First-principles data

1. Ba2MgPuO6 (Fm-3m): r2SCAN+U average net Bader charge per Ba atom 1.59 e, average net Bader charge per Mg atom 1.76 e, average net Bader charge per Pu atom 2.60 e, average net Bader charge per O atom -1.26 e
2. Mn6CoRu (Cmmm, orthorhombic): r²SCAN Ru NQCC (absolute value) 8.81 MHz, highest zero-field quadrupole resonance frequency of the Ru nuclei 2.64 MHz
3. Mg2AgSn (P4/mmm, tetragonal): r²SCAN avg. Im ε_inter for λ from 800 to 2500 nm 17
4. Ti4ZnC2Bi (P-6m2, hexagonal): r²SCAN mean atoms-in-molecules (AIM) basin volume for Ti 10.2 Å^3, mean atoms-in-molecules (AIM) basin volume for Zn 22.7 Å^3, mean atoms-in-molecules (AIM) basin volume for C 14.1 Å^3, mean atoms-in-molecules (AIM) basin volume for Bi 26.9 Å^3
5. Rb2W3O9(TeO3) (P31c, trigonal): r²SCAN electron effective mass m_n* (density of states) 12 mₑ, electron effective density of states (Nc) at room temperature 1.1e+21 cm^-3, energy separation to the next conduction band 0.00 eV, effective mass (holes) 8.1 mₑ, valence-band density-of-states effective mass 11 mₑ, effective density of states for holes at room temperature 8.6e+20 cm^-3
6. Y2NiAlO6 (P21/c, monoclinic): r2SCAN+U electron effective mass m_n* (density of states) 4.6 mₑ, electron effective density of states (Nc) at room temperature 2.5e+20 cm^-3, gap to the next-higher conduction band in the same spin channel 0.00 eV, separation between E_c↑ and E_c↓ 1.65 eV, effective mass (holes) 3.5 mₑ, valence-band density-of-states effective mass 3.4 mₑ
7. BaMgPtAg (R3m, rhombohedral): r²SCAN shear modulus G 23.3 GPa, Young modulus 60.1 GPa, ν 0.29, mass per unit volume 7.36 g/cc, K 47.1 GPa, elastic anisotropy index Aᵁ 0.15
8. CsRbNpCl6 (P-31c, trigonal): r2SCAN+U Cs-site V_zz 3.65 ×10²¹ V/m², EFG asymmetry parameter η at the Cs site 0.00, Cs NQCC (absolute value) 0.303 MHz, highest zero-field quadrupole resonance frequency of the Cs nuclei 0.065 MHz, Rb-site V_zz 3.55 ×10²¹ V/m², EFG asymmetry parameter η at the Rb site 0.00
9. Sc2Cu5Zn12 (R-3m, rhombohedral): r²SCAN Sc-site V_zz 0.28 ×10²¹ V/m², EFG asymmetry parameter η at the Sc site 0.00, Sc NQCC (absolute value) 1.47 MHz, highest zero-field quadrupole resonance frequency of the Sc nuclei 0.315 MHz
10. RbLuCdSe3 (Cmcm): r2SCAN+rVV10 hole effective mass along [100] 0.31 mₑ, m_h* (∥ c) 1.4 mₑ, effective hole mass parallel to b 3.2 mₑ
11. Sr2Pt3ZnSi4 (P-4m2): r²SCAN maximum ρλ over the transport axes 27.6 ×10⁻¹⁶ Ω m²
12. BiCr2GeO8 (Cmmm, orthorhombic): r2SCAN+U net magnetic moment μ 0.42 μB/atom